crystal	space group	theory	result	experimental value
TlVTeO5	Cc	r2SCAN+rVV10	density 6.29 g cm⁻³; E_hull (compound itself excluded from the hull) 34 meV/atom; E_coh per atom 4.73 eV/atom	TlVTeO5 (Pna21): density = 6.103 g/cm³ (single crystal, calculated from X-ray cell, X-ray diffraction)
tetragonal SrGe2OF4	#139	r²SCAN	density 4.45 g cm⁻³; E_hull (compound itself excluded from the hull) 225 meV/atom; E_coh per atom 4.57 eV/atom	-
monoclinic tellurium diiodide	#12	r2SCAN+rVV10	density 5.32 g cm⁻³; E_hull (compound itself excluded from the hull) 76 meV/atom; E_coh per atom 1.84 eV/atom	-
tetragonal ScAu4	#87	r²SCAN	density 15.63 g cm⁻³; E_hull (compound itself excluded from the hull) -37 meV/atom; N(EF) 0.28 per eV per atom	-